First-principles data

[RS-DDH] InAl₂N₃ [P3̄m1], at 3 GPa: calculated band gap = 3.99 eV
[DFT-PBEsol] AlGa₃AsSb₃ [Pmm2]: bulk modulus = 56 GPa
[DFT-r2SCAN] HfAu2 [I4/mmm] (remark: without LO-TO splitting): highest zone-center phonon = 145 cm-1
[DFT-r2SCAN] Y₃PtAl₃Si₂ [P6̄2m]: density of states within about 0.2 eV of the Fermi level = 0.369 states/eV per atom
[mBEEF] ZrTaC [R3m]: density of states within about 0.2 eV of the Fermi level = 0.614 states/eV per atom, mean Fermi velocity = 4.180 10⁵ m/s, Drude plasma energy (mean over directions) = 4.649 eV, Drude plasma energy (in the basal plane) = 4.333 eV, Drude plasma energy (along c) = 5.223 eV, resistivity times mean free path, ρλ (mean over directions) = 10.84 10⁻¹⁶ Ω m²
[PET-MAD-S 1.6 (machine-learned potential)] NaInTiF₆ [P312] (remark: without LO-TO splitting): highest zone-center phonon = 568 cm-1
[BEEF-vdW] beta-Mg3As2 [P-3m1]: calculated smallest direct gap = 0.938 eV [expt.: Mg3As2 (cubic, Ia-3): band gap = 2.6 eV]
[DFT-r2SCAN] RbKZnO2 [I4mm]: calculated band gap = 2.45 eV